Computed values

With DFT-r2SCAN, we obtain for Co1 Ge3 Pd2 Ti3 [No. 38] (-1% strain applied along the [001] axis) a N(E) within ~0.2 eV of EF of 0.705 states/eV per atom, an E_strain of 0.785 meV atom⁻¹ and an applied uniaxial stress (σ > 0 for tension) of -1.642 GPa.
Calculations on delta′-niobium nitride [No. 194] (-0.8% strain applied along the [11̄00] axis) with DFT-r2SCAN yield a N(E) within ~0.2 eV of EF of 0.287 states/eV per atom, a Fermi velocity averaged over the Fermi surface of 4.327 10⁵ m/s, an E_strain of 0.493 meV atom⁻¹ and an applied uniaxial stress (σ > 0 for tension) of -2.228 GPa.
With DFT-PBE, we obtain for Mo2TiN3 [P-6m2] a N(E) within ~0.2 eV of EF of 0.366 states/eV per atom.
Calculations on Mn1 Zn1 [No. 221] (+1% (110) biaxial strain) with DFT-PBE yield a N(E) within ~0.2 eV of EF of 0.498 states/eV per atom, a Fermi velocity averaged over the Fermi surface of 2.886 10⁵ m/s, a spin polarization ratio near the Fermi energy of -45.03 % and a largest atomic spin magnetic moment of 2.748 μ_B. Measurements on unstrained Mn0.50Zn0.50 (alloy, β1, CsCl type, Pm-3m) find an ordered moment of 3.4 μB (for Mn, canted, total Mn moment, neutron diffraction).